Task: estimate the r2SCAN result for tetragonal CuRh9Ti2 (space group P4/mmm, No. 123).
Answer: hyperbolic bandwidth 0.00 eV and mean imaginary part of the interband dielectric function from 800 to 2500 nm 75